First-principles data

When Cl substituting for O (site 1 of 2) in ScBi2FeO6 (space group R3) (16.7% Cl) is calculated with r2SCAN (remark: not the ground state), the unit cell dimension c is 15.27 Å, the doped-site bond distance d$_{avg}$, averaged over the 4 nearest neighbours is 2.903 Å and the ΔV/V (per-atom volumes) is 21.33 %.